Simulation summary

crystal & space group & case & theory & remark & result \\
\hline
Mg$_2$Cd$_2$HgSeTe$_4$ & No. 5 & - & GLLB-SC & - & conduction-band effective mass 0.14 m0 \\
Pd6SnSb2 & P-62m & neutral Pd vacancy (12-fold site), 27-atom cell & r2SCAN & - & DOS within ~0.4 eV of E$_F$ 0.381 states/eV per atom \\
RuNiCu$_2$ & No. 160 & - & HSE06 & doubtful: it includes the strain energy of another functional's geometry & formation enthalpy 0.21 eV atom⁻¹ \\
Ca2MnSbO6 & P21/m & Zn substituting for Mn, 1 in 4 & PBEsol & not the ground state & total magnetic moment per cell 11 μB; max. atomic spin moment m$_s$ 3.187 μB \\